Computed values

According to r2SCAN+U shifted to the HSE06 gap, barysilite (Pb₈MnSi₆O₂₁) has an onset of direct absorption at 1 per μm of 4.51 eV, a calculated onset above band gap of 0.74 eV, an onset of direct absorption at 10 per μm of 5.20 eV, a direct absorption at 589 nm of 0.00 per μm and an efficiency of an ideal solar cell 0.5 μm thick by direct absorption of 0.0 %.
According to r2SCAN shifted to the HSE06 gap, Sr₂AgGaF₈ (space group C2/m, monoclinic) has a refractive index at long wavelengths of 1.49, an electronic permittivity of 2.23, a refractive index at 589 nm of 1.50, a birefringence at long wavelengths of 0.016, a birefringence at 589 nm of 0.016 and a Abbe number of 74.
According to r2SCAN shifted to the HSE06 gap, NdDyS₃ (space group Pnma, orthorhombic) (remark: 4f levels left out) has a calculated onset above band gap of 0.53 eV, an onset of direct absorption at 10 per μm of 3.03 eV, a direct absorption at 589 nm of 0.95 per μm and an efficiency of an ideal solar cell 0.5 μm thick by direct absorption of 13.2 %.
At the r2SCAN+rVV10 level, C₁₆H₁₄Cl₂CuN₄S₂ (space group P2₁/c, monoclinic) shows a site moments (Cu) of 0.57 μB and a site moments (Cl) of 0.09 μB.
At the r2SCAN+U+rVV10 level, CsPbVBr₆ (space group C2, monoclinic) shows a sizes of spin moments (with spin-orbit coupling, V) of 1.86 μB and a net spin moment (with spin-orbit coupling) of 2.00 μB per formula unit.
According to DFT-HSE06, K₃PO₃S (space group P2₁/m, monoclinic) has a calculated least direct gap of 5.27 eV and a calculated band gap with spin-orbit coupling of 5.24 eV.
At the r2SCAN+rVV10 shifted to the HSE06 gap level, AlCl₂F (space group Immm, orthorhombic) shows a refractive index at long wavelengths of 1.69, an electronic permittivity of 2.85, a refractive index at 589 nm of 1.71, a birefringence at long wavelengths of 0.145, a birefringence at 589 nm of 0.154 and a Abbe number of 61.
According to DFT-r2SCAN, Y₂HfO₅ (space group Cmcm, orthorhombic) has a mean Bader charge (Y) of 2.22 e, a mean Bader charge (Hf) of 2.70 e and a mean Bader charge (O) of -1.43 e.